First-principles data

r2SCAN with HSE06 band edges predicts that Co_Zn in zinc gallium selenide (ZnGa₂Se₄) [#111] (remark: further charges may be stable) has a full width at half maximum of the emission band at 300 K for electron capture at charge +1 of 0.27 eV.

r2SCAN meta-GGA predicts that a nearest-neighbor F_C–P_C pair in 4H-silicon carbide has a binding energy (energy cost of separating the pair) for (F_C–P_C)²⁺ from F_C¹⁺ + P_C¹⁺ of 0.62 eV, a binding energy (energy cost of separating the pair) for (F_C–P_C)¹⁺ from F_C⁰ + P_C¹⁺ of 1.09 eV and a binding energy (energy cost of separating the pair) for (F_C–P_C)⁰ from F_C¹⁻ + P_C¹⁺ of 1.51 eV.